| formula | space group | method | E_form [eV per atom] | experiment |
|---|---|---|---|---|
| Fr2K3I2Br3 | C2/m | PET-MAD-S 1.6 (machine-learned potential) | -1.93 | - |
| tetragonal BaTiO3 | P4mm | DFT-HSE06 | -3.23 | formation enthalpy = -1659.8 kJ/mol (298 K) |